Simulation summary

Task: estimate the r2SCAN+rVV10 result for rhombohedral CrCuS2 in R3m.
Answer: E_form -0.78 eV/atom

Q: What does LDA give for trigonal Ni2Si3 in P-3m1?
A: The magnetic moment is 0.00 μ_B/atom.

Task: estimate the PBE result for rhombohedral Co6Nb7 in R-3m.
Answer: atomic volume 14.3 Å³/atom

Q: What does r2SCAN give for hexagonal NiSrGe in P63/mmc?
A: The compression modulus is 67 GPa.

Q: What does r2SCAN+U give for hexagonal Mo3Mg2O8 in P63mc?
A: The volumetric mass density is 5.41 g cm⁻³ and the formation energy with respect to competing phases is 68 meV per atom.

Q: What does r2SCAN give for monoclinic Mn2CuF6 in C2?
A: The atomic volume is 12.2 Å³/atom.

Task: estimate the r2SCAN+rVV10 result for Cr3PtN in Pm-3m (no spin).
Answer: calculated bandgap energy 0.00 eV

Task: estimate the derived from diffusion Monte Carlo on cohesion (with LDA's fixed nodes, against r2SCAN+rVV10) result for rhombohedral ZrBr2 in R3m.
Answer: reduction in cohesive energy by diffusion Monte Carlo 0.05 eV/atom

Task: estimate the r2SCAN result for cubic Pt6RhDy in Fm-3m.
Answer: volumetric mass density 18.66 g cm⁻³, formation energy with respect to competing phases 35 meV per atom and electronic DOS g(EF) 1.18 per eV per atom

Task: estimate the PBE result for tetragonal Fe2TbH2 in I-4.
Answer: shear modulus of elasticity 35 GPa and modulus of elasticity in tension 94 GPa

Q: What does HSE06 give for monoclinic V2BeO6 in C2/c?
A: The calculated smallest direct band-gap energy Eg,dir is 4.25 eV.

Q: What does PBE give for La3UGe8 in P-4m2?
A: The calculated bandgap energy is 0.00 eV.